DFT results

N-type conduction in monoclinic AgInSe3Zn in Cm was studied in HSE06 + spin-orbit coupling, where its 300 K Seebeck coefficient when doped to 1e+18 carriers per cubic centimeter equals -216 μV K⁻¹ and its 300 K Seebeck coefficient when doped to 1e+19 carriers per cubic centimeter equals -74 μV K⁻¹.

Electrons in CaZn(SO4)2 in C2/m was studied in r2SCAN + spin-orbit coupling, where its 300 K Seebeck coefficient when doped to 1e+18 carriers per cubic centimeter equals -416 μV K⁻¹, its 300 K Seebeck coefficient when doped to 1e+19 carriers per cubic centimeter equals -225 μV K⁻¹ and its 300 K Seebeck coefficient when doped to 1e+20 carriers per cubic centimeter equals -75 μV K⁻¹.

Within HSE06 + spin-orbit coupling, holes in orthorhombic Rb2Se3 in Cmc2_1 is found to have a 300 K Seebeck coefficient when doped to 1e+18 carriers per cubic centimeter of 658 μV K⁻¹, a 300 K Seebeck coefficient when doped to 1e+19 carriers per cubic centimeter of 460 μV K⁻¹, a 300 K Seebeck coefficient when doped to 1e+20 carriers per cubic centimeter of 264 μV K⁻¹ and a 300 K Seebeck coefficient when doped to 1e+21 carriers per cubic centimeter of 84 μV K⁻¹.

Holes in Li4NCl in R-3m was studied in r2SCAN + spin-orbit coupling, where its 300 K Seebeck coefficient when doped to 1e+18 carriers per cubic centimeter equals 664 μV K⁻¹, its 300 K Seebeck coefficient when doped to 1e+19 carriers per cubic centimeter equals 466 μV K⁻¹, its 300 K Seebeck coefficient when doped to 1e+20 carriers per cubic centimeter equals 269 μV K⁻¹ and its 300 K Seebeck coefficient when doped to 1e+21 carriers per cubic centimeter equals 83 μV K⁻¹.

Within r2SCAN + spin-orbit coupling, electrons in KPrS2 in R-3m is found to have a 300 K Seebeck coefficient when doped to 1e+18 carriers per cubic centimeter of -536 μV K⁻¹, a 300 K Seebeck coefficient when doped to 1e+19 carriers per cubic centimeter of -340 μV K⁻¹, a 300 K Seebeck coefficient when doped to 1e+20 carriers per cubic centimeter of -157 μV K⁻¹ and a 300 K Seebeck coefficient when doped to 1e+21 carriers per cubic centimeter of -43 μV K⁻¹.

Holes in rhombohedral CaP6Sr8 in R-3 was studied in HSE06 + spin-orbit coupling, where its 300 K Seebeck coefficient when doped to 1e+18 carriers per cubic centimeter equals 449 μV K⁻¹, its 300 K Seebeck coefficient when doped to 1e+19 carriers per cubic centimeter equals 256 μV K⁻¹, its 300 K Seebeck coefficient when doped to 1e+20 carriers per cubic centimeter equals 95 μV K⁻¹ and its 300 K Seebeck coefficient when doped to 1e+21 carriers per cubic centimeter equals 24 μV K⁻¹.

Within HSE06 + spin-orbit coupling, holes in rhombohedral CuRhS2 in R-3m is found to have a 300 K Seebeck coefficient when doped to 1e+18 carriers per cubic centimeter of 666 μV K⁻¹, a 300 K Seebeck coefficient when doped to 1e+19 carriers per cubic centimeter of 468 μV K⁻¹, a 300 K Seebeck coefficient when doped to 1e+20 carriers per cubic centimeter of 270 μV K⁻¹ and a 300 K Seebeck coefficient when doped to 1e+21 carriers per cubic centimeter of 88 μV K⁻¹.

Within HSE06 + spin-orbit coupling, holes in tetragonal CaO2Sr in I4_1/amd is found to have a 300 K Seebeck coefficient when doped to 1e+18 carriers per cubic centimeter of 702 μV K⁻¹, a 300 K Seebeck coefficient when doped to 1e+19 carriers per cubic centimeter of 504 μV K⁻¹, a 300 K Seebeck coefficient when doped to 1e+20 carriers per cubic centimeter of 312 μV K⁻¹ and a 300 K Seebeck coefficient when doped to 1e+21 carriers per cubic centimeter of 155 μV K⁻¹.

Electrons in InAl2P3 in Cc was studied in HSE06 + spin-orbit coupling, where its 300 K Seebeck coefficient when doped to 1e+18 carriers per cubic centimeter equals -428 μV K⁻¹, its 300 K Seebeck coefficient when doped to 1e+19 carriers per cubic centimeter equals -246 μV K⁻¹, its 300 K Seebeck coefficient when doped to 1e+20 carriers per cubic centimeter equals -106 μV K⁻¹ and its 300 K Seebeck coefficient when doped to 1e+21 carriers per cubic centimeter equals -29 μV K⁻¹.

Holes in orthorhombic Ba2F5O8Si2Y3 in Pba2 was studied in HSE06 + spin-orbit coupling (remark: The holes are so heavy that they may hop rather than move in bands, which the calculation assumes), where its 300 K Seebeck coefficient when doped to 1e+18 carriers per cubic centimeter equals 733 μV K⁻¹, its 300 K Seebeck coefficient when doped to 1e+19 carriers per cubic centimeter equals 535 μV K⁻¹, its 300 K Seebeck coefficient when doped to 1e+20 carriers per cubic centimeter equals 335 μV K⁻¹ and its 300 K Seebeck coefficient when doped to 1e+21 carriers per cubic centimeter equals 130 μV K⁻¹.

Within HSE06 + spin-orbit coupling, n-type conduction in monoclinic sodium orthothioborate in C2/c is found to have a 300 K Seebeck coefficient when doped to 1e+18 carriers per cubic centimeter of -622 μV K⁻¹, a 300 K Seebeck coefficient when doped to 1e+19 carriers per cubic centimeter of -425 μV K⁻¹, a 300 K Seebeck coefficient when doped to 1e+20 carriers per cubic centimeter of -236 μV K⁻¹ and a 300 K Seebeck coefficient when doped to 1e+21 carriers per cubic centimeter of -94 μV K⁻¹.

Within HSE06 + spin-orbit coupling, electrons in Cs3VO(CO3)(O2)2 in Cm (remark: The electrons are so heavy that they may hop rather than move in bands, which the calculation assumes) is found to have a 300 K Seebeck coefficient when doped to 1e+18 carriers per cubic centimeter of -674 μV K⁻¹, a 300 K Seebeck coefficient when doped to 1e+19 carriers per cubic centimeter of -476 μV K⁻¹, a 300 K Seebeck coefficient when doped to 1e+20 carriers per cubic centimeter of -280 μV K⁻¹ and a 300 K Seebeck coefficient when doped to 1e+21 carriers per cubic centimeter of -101 μV K⁻¹.

Within r2SCAN + spin-orbit coupling, holes in monoclinic Be2Te3Zn in Cc is found to have a 300 K Seebeck coefficient when doped to 1e+18 carriers per cubic centimeter of 447 μV K⁻¹, a 300 K Seebeck coefficient when doped to 1e+19 carriers per cubic centimeter of 255 μV K⁻¹, a 300 K Seebeck coefficient when doped to 1e+20 carriers per cubic centimeter of 96 μV K⁻¹ and a 300 K Seebeck coefficient when doped to 1e+21 carriers per cubic centimeter of 29 μV K⁻¹.

Holes in orthorhombic CdSeTe4Zn4 in Imm2 was studied in r2SCAN + spin-orbit coupling, where its 300 K Seebeck coefficient when doped to 1e+18 carriers per cubic centimeter equals 429 μV K⁻¹, its 300 K Seebeck coefficient when doped to 1e+19 carriers per cubic centimeter equals 247 μV K⁻¹, its 300 K Seebeck coefficient when doped to 1e+20 carriers per cubic centimeter equals 109 μV K⁻¹ and its 300 K Seebeck coefficient when doped to 1e+21 carriers per cubic centimeter equals 28 μV K⁻¹.

Within HSE06 + spin-orbit coupling, holes in monoclinic CRe2Si2Th2 in C2/m is found to have a 300 K Seebeck coefficient when doped to 1e+18 carriers per cubic centimeter of -16 μV K⁻¹, a 300 K Seebeck coefficient when doped to 1e+19 carriers per cubic centimeter of -15 μV K⁻¹, a 300 K Seebeck coefficient when doped to 1e+20 carriers per cubic centimeter of -11 μV K⁻¹ and a 300 K Seebeck coefficient when doped to 1e+21 carriers per cubic centimeter of 33 μV K⁻¹.

Within HSE06 + spin-orbit coupling, holes in half-Heusler CoNbSn is found to have a 300 K Seebeck coefficient when doped to 1e+18 carriers per cubic centimeter of 688 μV K⁻¹, a 300 K Seebeck coefficient when doped to 1e+19 carriers per cubic centimeter of 491 μV K⁻¹, a 300 K Seebeck coefficient when doped to 1e+20 carriers per cubic centimeter of 305 μV K⁻¹ and a 300 K Seebeck coefficient when doped to 1e+21 carriers per cubic centimeter of 152 μV K⁻¹.